| Compound | Method | Remark | Result |
|---|---|---|---|
| Ta–Lu–O glass (27.1 at.% Ta, 2 at.% Lu and 70.8 at.% O) | r2SCAN with HSE06's shift | a learned potential made the glass | computed Tauc-plot optical bandgap 4.65 eV; refractive index (633 nm) 2.110 |
| Al–Ti–B–Si–O glass (15.2 at.% Al, 7.8 at.% Ti, 7.4 at.% B, 6.7 at.% Si and 62.9 at.% O) | r2SCAN with HSE06's shift | a learned potential made the glass | computed Tauc-plot optical bandgap 4.58 eV; refractive index (633 nm) 1.727 |
| Si–Al–O–N glass (28.1 at.% Si, 13.8 at.% Al, 20.3 at.% O and 37.7 at.% N) | r2SCAN with HSE06's shift | a learned potential made the glass | computed Tauc-plot optical bandgap 4.91 eV; refractive index (633 nm) 1.906 |
| amorphous Hf76Y18La6 oxide | r2SCAN with HSE06's shift | a learned potential made the glass | computed Tauc-plot optical bandgap 5.54 eV; refractive index (633 nm) 2.086 |
| GeSbTeSe glass (atomic ratio Ge:Sb:Te:Se = 10:11:12:67) | r2SCAN with HSE06's shift | a learned potential made the glass; this method failed a lab check: Tauc gap, between like materials | computed Tauc-plot optical bandgap 1.36 eV |
| GeTeS glass (atomic ratio Ge:Te:S = 33:49:18) | r2SCAN with HSE06's shift | a learned potential made the glass; this method failed a lab check: Tauc gap, between like materials | computed Tauc-plot optical bandgap 0.675 eV |
| In–Sn–Ge–O glass (15.1 at.% In, 14.3 at.% Sn, 6.5 at.% Ge and 64.2 at.% O) | r2SCAN with HSE06's shift | a learned potential made the glass | computed Tauc-plot optical bandgap 2.32 eV; refractive index (633 nm) 2.075 |
| AsSbSe glass (atomic ratio As:Sb:Se = 17:53:30) | r2SCAN with HSE06's shift | a learned potential made the glass; this method failed a lab check: Tauc gap, between like materials | computed Tauc-plot optical bandgap 0.499 eV |
| Si–Al–Zr–O–N glass (26.1 at.% Si, 7.6 at.% Al, 4.2 at.% Zr, 42.9 at.% O and 19.3 at.% N) | r2SCAN with HSE06's shift | a learned potential made the glass | computed Tauc-plot optical bandgap 4.23 eV; refractive index (633 nm) 1.784 |
| Si–B–Zr–O glass (23.3 at.% Si, 5.5 at.% B, 5.5 at.% Zr and 65.8 at.% O) | r2SCAN with HSE06's shift | a learned potential made the glass | computed Tauc-plot optical bandgap 5.83 eV; refractive index (633 nm) 1.557 |
| GaGeSeS glass (atomic ratio Ga:Ge:Se:S = 8:45:28:19) | r2SCAN with HSE06's shift | a learned potential made the glass; this method failed a lab check: Tauc gap, between like materials | computed Tauc-plot optical bandgap 0.892 eV |
| Hf–La–O–N glass (20.3 at.% Hf, 17.3 at.% La, 53.6 at.% O and 8.7 at.% N) | r2SCAN with HSE06's shift | a learned potential made the glass | computed Tauc-plot optical bandgap 4.09 eV; refractive index (633 nm) 2.165 |
| Ta–Ge–Ti–O glass (16 at.% Ta, 8 at.% Ge, 6.7 at.% Ti and 69.3 at.% O) | r2SCAN with HSE06's shift | a learned potential made the glass | computed Tauc-plot optical bandgap 4.57 eV; refractive index (633 nm) 2.025 |
| Si–Ti–Te–O glass (10.3 at.% Si, 3.7 at.% Ti, 19.3 at.% Te and 66.7 at.% O) | r2SCAN with HSE06's shift | a learned potential made the glass | computed Tauc-plot optical bandgap 3.71 eV; refractive index (633 nm) 1.992 |
| Ta–Mg–O glass (21.6 at.% Ta, 12.2 at.% Mg and 66.2 at.% O) | r2SCAN with HSE06's shift | a learned potential made the glass | computed Tauc-plot optical bandgap 4.84 eV; refractive index (633 nm) 1.985 |
| Hf–Zr–Ta–O glass (12.8 at.% Hf, 10.5 at.% Zr, 8.6 at.% Ta and 68.1 at.% O) | r2SCAN with HSE06's shift | a learned potential made the glass | computed Tauc-plot optical bandgap 4.88 eV; refractive index (633 nm) 2.156 |